{"formula": "α-cristobalite SiO2(101) with 4.9 single Si-OH groups per nm²", "case": "reaction O-Sn(NMe2)3* + H2O + H2O → O-Sn(NMe2)2(OH)* + HNMe2 + H2O (co-reactant's ligand exchange; following O-H* + Sn(NMe2)4 → O-Sn(NMe2)3* + HNMe2; the grafted Sn is bonded to one O of the surface), 1.63 nm² supercell", "xc": "r2SCAN+rVV10", "zero-point correction to the activation barrier (from the adsorbed state) [eV]": -0.12, "zero-point correction to the transition-state energy (relative to the separated reactants) [eV]": 0.11, "zero-point correction to the co-adsorption energy of both molecules before reaction [eV]": 0.22, "zero-point correction to the reaction energy (from the separated reactants to the separated products) [eV]": 0.07}
{"formula": "Si(111) with one F bonded to every outermost Si atom", "case": "etch step (*Si)3SiF + CF2(g) → (*Si)2SiF-CF2-*Si (CF2 inserting into the Si-Si back bond), 1.15 nm² supercell", "xc": "r2SCAN+rVV10", "zero-point correction to the activation barrier (from the adsorbed state) [eV]": 0.02, "zero-point correction to the transition-state energy (relative to the separated reactants) [eV]": 0.07, "zero-point correction to the adsorption energy before reaction [eV]": 0.05, "zero-point correction to the reaction energy (from the separated reactants to the product) [eV]": 0.10}
{"formula": "otherwise H-terminated Si(001)-(2×1)", "case": "reaction Si2H6(g) → SiH3* + SiH3* (dissociative adsorption; SiH3 goes to the Si atom and SiH3 to the Ge atom) at the two atoms of one dimer (bare Si and bare Ge), 2.36 nm² supercell", "xc": "r2SCAN+rVV10", "zero-point correction to the activation barrier (from the adsorbed state) [eV]": 0.01, "zero-point correction to the transition-state energy (relative to the separated reactants) [eV]": 0.04, "zero-point correction to the adsorption energy before reaction [eV]": 0.03, "zero-point correction to the reaction energy (from the separated reactants to the product) [eV]": 0.04}
{"formula": "(0001) surface of β-Si3N4 covered by 6.0 NH2 and 6.0 NH per nm²", "case": "reaction Hf-N-H* + Ti(NMe2)4 → Hf-N-Ti(NMe2)3* + HNMe2 (next cycle's ligand exchange; following N-H* + HfCl4 → N-HfCl3* + HCl and then N-HfCl3* + NH3 → N-HfCl2(NH2)* + HCl and then N-HfCl2(NH2)* + NH3 → N-HfCl(NH2)2* + HCl and then N-HfCl(NH2)2* + NH3 → N-Hf(NH2)3* + HCl; the grafted Hf is bonded to one N and two NH2 of the surface), 1.50 nm² supercell", "xc": "r2SCAN+rVV10", "zero-point correction to the activation barrier (from the adsorbed state) [eV]": -0.08, "zero-point correction to the transition-state energy (relative to the separated reactants) [eV]": -0.08, "zero-point correction to the adsorption energy before reaction [eV]": 0.00, "zero-point correction to the reaction energy (from the separated reactants to the separated products) [eV]": 0.01}